Calculated properties

## monoclinic hafnium(IV) oxide (P2_1/c), W-for-Hf substitution complexed with a Ba-for-Hf substitution, charge -2, spin 1, about C1 symmetry, nucleus: Ba with 8 O at 2.35 to 3.34 Å, part of the defect, 3.38 Å from the atom with the most spin
hybrid DFT (HSE06) results
remark: the isotropic part lacks core polarization
principal ¹³⁷Ba hyperfine value (smallest in size): 2.48 MHz
principal ¹³⁷Ba hyperfine value (middle in size): 2.84 MHz
principal ¹³⁷Ba hyperfine value (largest in size): 4.02 MHz